Within r²SCAN, Ni8N in Pmma, #51 is found to have an enthalpy of formation of 0.07 eV per atom. Nd2Ni2Sn in Immm, #71 was studied in r²SCAN, where its enthalpy of formation equals -0.52 eV per atom. ordered Ta2Se0.5S0.5 in P4/nmm, #129 was studied in r2SCAN+D4, where its enthalpy of formation equals -0.61 eV per atom. Within rev-vdW-DF2, Ru11HClO47 in P1, #1 is found to have an enthalpy of formation of -0.70 eV per atom. YTa3W2MoS12 in P21/m (no spin) was studied in r2SCAN+rVV10, where its enthalpy of formation equals -1.27 eV per atom. indium in I-43d, #220 was studied in r2SCAN+rVV10, where its enthalpy of formation equals 0.00 eV per atom. Sc2MgC in R-3m, #166 was studied in r²SCAN, where its enthalpy of formation equals -0.35 eV per atom. DyRuBeSi in P21/m, #11 was studied in r²SCAN, where its enthalpy of formation equals -0.58 eV per atom.